At the DFT-r2SCAN level, the (011) surface of K2PdS2 (space group Immm) (ending in K over S) shows a calculated surface electronic gap of 1.30 eV.
At the DFT-r2SCAN level, hexagonal Co3ScSi2(0001) surface (space group P6/mmm) (3 Co termination above ScSi2 and, on the other side, ScSi2 termination above 3 Co) shows an average surface energy of 2.86 J/m2 and an average tensile surface stress (τ11 + τ22)/2 of 2.4 N/m.
At the DFT-HSE06 level, a sulfur-site vacancy (V_S) in tetragonal P2S6Zr (space group P42/m) (4j site at (0.18, 0.84, 0)) (remark: From another starting structure this defect rearranged the whole cell, so a lower form exists, its energies are upper limits, and its levels may be wrong) shows a (+/0) charge transition level above the VBM of 0.36 eV and a (+/0) charge transition level below the CBM of 2.15 eV.
According to r2SCAN with HSE06 band edges, a magnesium substitutional on aluminum (Mg_Al) in rhombohedral AlB3Ba3O9 (space group R-3) (position 3a, x/a = 0, y/b = 0, z/c = 0) (remark: further charges may be stable) has a ZPL of the conduction-band-to-defect transition (initial charge state 0) of 5.11 eV, a lattice relaxation energy for electron capture by the 0 charge state of 1.19 eV, a mean energy of the phonons coupled to electron capture by a center of charge 0 of 82 meV, a lower limit on the Huang–Rhys factor for electron capture by a center of charge 0 of 14.4, a classical energy barrier to non-radiative electron capture by the defect in charge state 0 of 3.24 eV and a PL peak position for radiative electron capture by the 0 charge state of 3.93 eV.